DFT results

When rhombohedral Sc<sub>2</sub>GeAs in #166 is calculated with DFT (r2SCAN), the incompressibility is 85 GPa.

We ran DFT (r2SCAN) on rhombohedral V<sub>9</sub>Mn<sub>8</sub>Fe<sub>2</sub> in #146 and found that its mean E<sub>vac</sub> for a set of vacancies is 2.32 eV.